DFT results

According to MACE-MPA-0 (machine-learned potential), a neutral Ni vacancy (site 2 of 3) in VNi7 (P-6m2) (24-atom cell, Ni-rich) has a formation enthalpy of 1.56 eV. According to PBEsol, the point defect v_I (q = 0) in Cd4AsSe2I (I-42m, tetragonal) (32-atom supercell, referenced to the pure elements) has a formation enthalpy of 2.92 eV. According to PBEsol, the point defect v_Au (q = 0) (next to 1 Au, 1 Cu and 6 Sn) in AuCuInSn3 (P3m1, trigonal) (36-atom supercell, referenced to the pure elements) has a formation enthalpy of 0.71 eV. At the r²SCAN level, the point defect v_Rh (q = 0) in Ca2RhAgN (P4/mmm, tetragonal) (30-atom supercell, referenced to the pure elements) shows a formation enthalpy of 2.43 eV. At the MACE-MPA-0 (machine-learned potential) level, the point defect v_Pd (q = 0) in CaPd3S4 (Pm-3n, cubic) (32-atom supercell, referenced to the pure elements) shows a formation enthalpy of 1.55 eV. According to r²SCAN+D3(BJ), a neutral B vacancy in BaGa2B2O7 (Cmcm) (24-atom cell, from the pure elements) (remark: doubtful: it includes the strain energy of another functional's geometry) has a formation enthalpy of 11.13 eV. According to PBEsol, a neutral Na vacancy in KNaHg2Br6 (R-3) (40-atom cell, from the pure elements) has a formation enthalpy of 4.11 eV. At the PBEsol level, the point defect v_Ru (q = 0) in Y3Ru2Ni (P4/mmm, tetragonal) (24-atom supercell, referenced to the pure elements) shows a formation enthalpy of 0.47 eV. At the rev-vdW-DF2 level, the point defect v_Hf (q = 0) (site 1 of 2) in Hf2Sn2S7Se (P3m1, trigonal) (36-atom supercell, referenced to the pure elements) shows a formation enthalpy of 7.22 eV. At the SCAN+rVV10 level, the point defect v_As (q = 0) (site 4 of 4) in InGa4NAs4 (R3m, rhombohedral) (40-atom supercell, referenced to the pure elements) (remark: doubtful: it includes the strain energy of another functional's geometry) shows a formation enthalpy of 3.11 eV. At the r²SCAN level, the point defect v_Ta (q = 0) (next to 10 Ir and 2 Ta) in Ta3Ir5 (Cmmm, orthorhombic) (32-atom supercell, Ir-rich conditions) shows a formation enthalpy of 1.09 eV. At the HSE06+D3(BJ) level, the point defect v_S (q = 0) (site 3 of 3) in ZrSnS3Se (Cm, monoclinic) (36-atom supercell, referenced to the pure elements) (remark: doubtful: it includes the strain energy of another functional's geometry) shows a formation enthalpy of 1.97 eV. According to LDA, the point defect Y_La (q = 0) (next to 8 La and 4 Y) in MgLa2Y (P4mm, tetragonal) (32-atom supercell, referenced to the pure elements) (remark: doubtful: it includes the strain energy of another functional's geometry) has a formation enthalpy of 0.15 eV. According to SevenNet-0+D3(BJ) (machine-learned potential), the point defect Se_S (q = 0) (site 1 of 3) in Zn6S5Se (C2, monoclinic) (36-atom supercell, referenced to the pure elements) has a formation enthalpy of 0.43 eV. According to PBEsol, the point defect v_Hg (q = 0) (next to 2 S and 2 Se) in Hg2Zn5S6Se (P1, triclinic) (28-atom supercell, referenced to the pure elements) has a formation enthalpy of 2.09 eV. At the PET-OMat-S (machine-learned potential) level, the point defect v_Sc (q = 0) (site 1 of 2) in Sc3PdAg3O8 (C2/m, monoclinic) (30-atom supercell, referenced to the pure elements) shows a formation enthalpy of 11.43 eV.